Simulation summary

When Mn2CuCdSb2 (space group R3m) is calculated with PBEsol, the magnetic moment per atom is 1.29 μB/atom.